First-principles data

| Crystal | Symmetry | Theory | Remark | Θ_CW [K] |
|---|---|---|---|---|
| monoclinic TiCs3Te3 | #12 | r2SCAN meta-GGA | With all its spins parallel, the crystal lies 26 meV per spin above this order in r2SCAN+rVV10, which is far less than in the model. So its spins don't follow the model, and none of these values can be relied on | -376 |
| orthorhombic V2CuBaO7 | #62 | r²SCAN+U | - | 3.2 |
| monoclinic Ti2CuBa3O8 | #12 | r²SCAN+U | - | 1.8 |
| triclinic MoFeMg2O6 | #1 | r²SCAN+U | Some of its fitted couplings may be false, so none of these values can be relied on | -19 |